First-principles data

| Crystal | Space group | System | Theory | Remark | Result |
|---|---|---|---|---|---|
| cubic indium phosphide | F$\bar{4}$3m | - | ensemble Monte Carlo (on r2SCAN's valleys corrected by HSE06) | - | mean velocity of electrons over their first 50 nm at 100 kV/cm 4.87 10⁷ cm/s; drift velocity of electrons at 100 kV/cm 0.92 10⁷ cm/s |
| ZrNb$_2$Be$_2$Ge$_2$ | Immm | - | GGA-PBEsol | - | shear modulus 113 GPa; Young's modulus 277 GPa |
| 1T'''-MoS2 | P31m | - | HSE | - | calculated least direct gap 1.00 eV |
| LuHfNb$_3$W$_3$O$_{20}$ | Cmm2 | carriers: holes | HSE06 with spin-orbit coupling where it matters, averaged at 300 K, over all directions | - | mean hole mass in HSE06 0.64 mₑ |
| La$_2$Ge$_3$Te$_5$Se$_5$ | Pmn2$_1$ | wavelength: 633, thickness: 10 | r2SCAN, for the best-conducting or the mean polarisation | above a zero of ε1 at 2.14 eV that is too damped to count | energy of the lowest plasmon for the best-conducting or the mean polarisation 16.57 eV |
| AgCd$_7$Ga$_{27}$Al$_5$N$_{32}$ | P3m1 | wavelength: 555, thickness: 200 | r2SCAN, from the optical spectrum | - | plasma energy of the free electrons 2.21 eV |
| MoSBr | F$\bar{4}$3m | - | r²SCAN | - | formation energy -0.9 eV/atom |
| CaLu$_2$Mg$_2$Ti$_3$O$_{12}$ | I4$_1$/acd | - | HSE | - | calculated least direct gap 5.13 eV |
| BiInSe2 | P4/mmm | - | r2SCAN+rVV10 | - | plasma frequency along a 4.90 eV; plasma frequency along b 4.90 eV; plasma frequency along c 5.38 eV; highest plasma frequency of any direction 5.38 eV |
| CuAlSi$_2$As$_4$ | I$\bar{4}$ | temperature: 300 | Boltzmann equation in r2SCAN | - | mean lattice thermal conductivity in r2SCAN at 300 K 31.7 W/(m K); lattice thermal conductivity in its worst direction at 300 K by the Boltzmann equation in r2SCAN 30.19 W/(m K); ratio of the best direction's lattice thermal conductivity to the worst's at 300 K by the Boltzmann equation in r2SCAN 1.08; mean width of the phonons, as a share of their frequency, at 300 K by the Boltzmann equation in r2SCAN 0.47 %; share of the lattice thermal conductivity that is tunnelling between modes at 300 K by the Boltzmann equation in r2SCAN 0.43 % |
| RbHg$_2$GaO$_4$ | P4$_2$/n | - | r2SCANh, of the electrons alone, at long wavelengths | - | birefringence 0.289; refractive index 1.711 |
| WMoSe2S2 | Pmc21 | (100) surface | r2SCAN+rVV10 | - | surface energy 1.5 J/m2 |